We ran DFT (r2SCAN) on a Ga atom (bonded to 5 O; to 4 O without the defect; 2.77 Å from the defect) at an O vacancy (charge +2; the missing O was bonded to 2 Ga and 3 Zn; nearest metals Zn at 2.1 Å, Ga at 2.2 Å, Zn at 2.4 Å, Zn at 2.4 Å and Ga at 2.8 Å) in low-density amorphous InGaZnO4 (5.53 g/cm³) (remark: not checked against measurements; a learned potential made the glass; includes a lasting rearrangement of the glass; without the cell's charged background, about 0.2 eV higher per unit of positive charge; with the core hole its sign may differ) and found that its initial-state Ga 1s binding-energy shift (relative to its element's mean in the defect-free film) is 0.44 eV and its initial-state Ga 1s binding-energy shift (relative to the same atom without the defect) is -0.03 eV.